{"formula": "AgCu15Al4", "sg": "P4/mmm", "case": "cadmium substituting for aluminum (Cd_Al) (site 1 of 2), doped with 25% cadmium", "xc": "r2SCAN", "lattice parameter a [Å]": 3.689, "c lattice constant [Å]": 18.43, "average nearest-neighbor distance at the 12-coordinate dopant site [Å]": 2.666, "relative change in mean atomic volume [%]": 2.348}
{"formula": "TaMo3S4Te4", "sg": "Pm", "case": "antimony substituting for tellurium (Sb_Te) (site 3 of 4), site fraction 1/8", "xc": "PET-OMAD-S (machine-learned potential)", "remark": "doubtful: it includes the strain energy of another functional's geometry", "ΔE_sub [eV]": 1.0}
{"formula": "CaRhBi", "sg": "Pnma", "case": "(110)-oriented surface, 7.9 Å thick film", "xc": "PET-OMAD-S (machine-learned potential)", "specific surface energy [J/m²]": 1.0}
{"formula": "Nb5B2As", "sg": "Fmmm", "case": "neutral boron self-interstitial (B_i), relative to the pure elements, supercell of 32 atoms", "xc": "r2SCAN+SOC", "formation enthalpy [eV]": 2.4}
{"formula": "RbZnI3", "sg": "C2/m", "xc": "LDA", "effective mass of electrons [m₀]": 0.31}
{"formula": "α-TeO2", "sg": "P41212", "case": "Na substituting for Te, 25% Na", "xc": "r2SCAN", "lattice parameter a [Å]": 4.909, "c lattice constant [Å]": 6.724, "average nearest-neighbor distance at the 4-coordinate dopant site [Å]": 2.308, "relative change in mean atomic volume [%]": -10.90}
{"formula": "CaAg2S2", "sg": "P-3m1", "case": "(10-11)-oriented surface, 9.5 Å thick film", "xc": "HSE06", "electron affinity (EA) [eV]": 3.1}
{"formula": "AgZn2Ga", "sg": "P4/mmm", "xc": "r2SCAN+D4+SOC", "volume [Å3/atom]": 15}
{"formula": "WRh3", "sg": "P6_3/mmc", "case": "iridium substituting for tungsten (Ir_W), site fraction 1/6", "xc": "r2SCAN", "lattice parameter a [Å]": 5.463, "c lattice constant [Å]": 4.341, "average nearest-neighbor distance at the 12-coordinate dopant site [Å]": 2.712, "relative change in mean atomic volume [%]": -0.083}
{"formula": "Ba2SnPbRh2Ge4", "sg": "Amm2", "xc": "LDA (VWN)", "remark": "doubtful: it includes the strain energy of another functional's geometry", "mixing enthalpy with respect to I4mm BaSnRhGe2 and I4mm BaPbRhGe2 [meV/atom]": -0.471}
{"formula": "SnCo3Ge2", "sg": "P6/mmm", "case": "neutral Ge vacancy, 36-atom cell, from the pure elements", "xc": "PET-OMat-S (machine-learned potential)", "formation enthalpy [eV]": 2.6}
{"formula": "Sr2TeBr2", "sg": "P-3m1", "case": "neutral Br vacancy, 30-atom cell", "xc": "B3PW91", "calculated largest E_g near the Fermi energy [eV]": 2.469, "calculated electronic gap between occupied and empty levels [eV]": 1.490, "net μ_spin per cell [μB]": 1, "maximum site-projected spin moment [μB]": 0.037}
{"formula": "Mg4PtSn", "sg": "R-3m", "xc": "rev-vdW-DF2", "mean density of states in a window of roughly ±0.4 eV centred on E_F [states/eV per atom]": 0.387}
{"formula": "CdNiC2O6", "sg": "R-3", "xc": "PBEsol", "calculated largest E_g near the Fermi energy [eV]": 1.601, "calculated electronic gap between occupied and empty levels [eV]": 1.601}
{"formula": "Hf3Ti4N7", "sg": "R3m", "xc": "rev-vdW-DF2", "remark": "doubtful: it includes the strain energy of another functional's geometry", "formation energy from the elements [eV per atom]": -1.9}
{"formula": "Li8N2Te", "sg": "I41md", "case": "As substituting for Te, 1 in 4", "xc": "r2SCAN", "lattice parameter a [Å]": 7.115, "c lattice constant [Å]": 10.12, "average nearest-neighbor distance at the 12-coordinate dopant site [Å]": 2.853, "relative change in mean atomic volume [%]": -2.081}